DD-PBE0 on HSE06 geometries gives the Cd_Ga–Cd_Ga center in alpha-GaN (charge -1, spin 1/2, about Cs symmetry, nucleus: Ga with 4 N at 1.92 to 1.96 Å, 4.59 Å from the atom with the most spin, mean of 2 alike) (remark: the isotropic part lacks core polarization) an isotropic ⁶⁹Ga hyperfine coupling a of -18.8 MHz and an axial ⁶⁹Ga hyperfine coupling b (A∥ = a + 2b) of 0.91 MHz.